Computed values

With r²SCAN+rVV10, we obtain for a 5-atom W cluster on monolayer WS2 (lowest form found, unreacted with the surface) (remark: this method missed its lab check; the intact adatom is only metastable; rests on an intact structure that is metastable against reacting with the surface) an average adatom–adatom binding energy per atom of the cluster, isolated-adatom reference (positive = attractive) of 3.18 eV and an energy to remove one atom from the cluster as an isolated adatom of 4.03 eV. With DFT-r2SCAN, we obtain for the bound N–vacancy pair, with the vacancy on the C site, in cubic niobium(IV) carbide (NbC) in #225 (N coordinated by 6 Nb) a N Bader charge of -1.71 e and a V_Bader(N) of 11.6 Å³. With r²SCAN+rVV10, we obtain for H-capped 4H-SiC(0001) with 1.0 H per nm² swapped for I (one H on every top Si before exchange) (0.98 nm² surface cell) (remark: on the hexagonally stacked one of this polytype's two terraces) a mean net atomic charge (Bader) of added I with 1 Si neighbours of -0.58 e and a mean I-Si bond length for added I bonded to 1 Si of 2.487 Å. With HSE06 on r²SCAN geometries, we obtain for an O atom (bonded to 3 In and 1 Zn at 1.95 to 2.50 Å) in amorphous 10:1:1 indium-gallium-zinc oxide (no defects, quench #6) (remark: such values missed their lab check; a learned potential made the glass) a ¹⁷O quadrupolar coupling constant C_Q of 4.49 MHz.